DFT results

With r2SCAN molecular dynamics, we obtain for the recoil ejection of InF from the surface of clean amorphous InGaZnO4 after addition of HF at 3.4 nm⁻² (single-trajectory MD, 13.99 eV recoil of the whole InF group along the outward surface normal, 4 In-O bonds to the surface, In 1.92 Å below the highest atom, 1.16 nm² cell, 0 K, departing fragment including ligands taken along by the kicked atoms and excluding any that broke off) (remark: a learned potential made the glass) a μ of the departing fragment within its integration spheres at 119.8 fs of 0.38 Bohr magnetons, a μ of the departing fragment within its integration spheres at 157.3 fs of 0.46 Bohr magnetons and a μ of the departing fragment within its integration spheres at 196.3 fs of 0.36 Bohr magnetons. With r2SCAN molecular dynamics, we obtain for the recoil ejection of RuH from the surface of Ru(0001), with a full layer of H in fcc hollows (collective kick of the RuH unit (shared ligands in) along the surface normal, outward, 9 Ru–Ru, 2 Ru–H and 2 H–Ru bonds to the surface, Ru at −1.04 Å relative to the highest atom, 1.01 nm² cell, 0 K, one 8.631 eV trajectory, departing species = kicked atoms with ligands that went along, minus any shed) a μ of the departing fragment within its integration spheres at 140.86 fs of 3.16 Bohr magnetons and a μ of the departing fragment within its integration spheres at 187.72 fs of 3.37 Bohr magnetons. With r2SCAN molecular dynamics, we obtain for the recoil ejection of HfCl from the surface of amorphous HfO2 with 6.7 OH per nm², then modified (OH replaced by Cl: 0.8 per nm²) (kick along the outward normal to the group HfCl as a whole, which has 6 Hf-O bonds to the surface and whose Hf lies 2.19 Å below the highest atom, 1.19 nm² cell at 0 K, one trajectory after a recoil of 14.72 eV, the departing fragment being the kicked atoms with any ligands that hung on them, less any that have broken away) (remark: may be off, as the trajectory didn't conserve energy well; a learned potential made the glass) a μ of the departing fragment within its integration spheres at 148.58 fs of 0.00 Bohr magnetons, a μ of the departing fragment within its integration spheres at 185.18 fs of 0.00 Bohr magnetons, a μ of the departing fragment within its integration spheres at 217.18 fs of 0.00 Bohr magnetons, a μ of the departing fragment within its integration spheres at 251.39 fs of 0.00 Bohr magnetons and a μ of the departing fragment within its integration spheres at 287.3 fs of 0.00 Bohr magnetons. With r2SCAN molecular dynamics, we obtain for the recoil ejection of MoH2 from the surface of initially bare Mo(110), then modified (added H: 28.6 per nm²) (kick along the outward normal to the group MoH2 as a whole, which has 6 Mo-Mo and 5 Mo-H bonds to the surface and whose Mo lies 1.59 Å below the highest atom, 0.84 nm² cell at 0 K, one trajectory after a recoil of 6.639 eV, the departing fragment being the kicked atoms with any ligands that hung on them, less any that have broken away) a μ of the departing fragment within its integration spheres at 16.19 fs of 1.11 Bohr magnetons, a μ of the departing fragment within its integration spheres at 31.59 fs of 1.66 Bohr magnetons, a μ of the departing fragment within its integration spheres at 49.19 fs of 1.87 Bohr magnetons, a μ of the departing fragment within its integration spheres at 73.39 fs of 2.04 Bohr magnetons, a μ of the departing fragment within its integration spheres at 104.42 fs of 1.91 Bohr magnetons and a μ of the departing fragment within its integration spheres at 145.54 fs of 1.93 Bohr magnetons. Calculations on the recoil ejection of Ga from the surface of GaN(0001) with 0.75 ML Cl (three per four top-layer Ga atoms) (kick along the outward normal to the Ga atom, which has 3 Ga-N and 2 Ga-Cl bonds to the surface and lies 2.12 Å below the highest atom, 1.05 nm² cell at 0 K, one trajectory after a recoil of 7.093 eV, the departing fragment being the kicked atoms with any ligands that hung on them, less any that have broken away) with r2SCAN molecular dynamics (remark: may be off, as the trajectory didn't conserve energy well) yield a μ of the departing fragment within its integration spheres at 13.47 fs of 0.00 Bohr magnetons, a μ of the departing fragment within its integration spheres at 25.66 fs of 0.00 Bohr magnetons, a μ of the departing fragment within its integration spheres at 48.11 fs of 0.00 Bohr magnetons, a μ of the departing fragment within its integration spheres at 81.8 fs of 0.00 Bohr magnetons, a μ of the departing fragment within its integration spheres at 123.9 fs of 0.00 Bohr magnetons and a μ of the departing fragment within its integration spheres at 180.04 fs of 0.00 Bohr magnetons.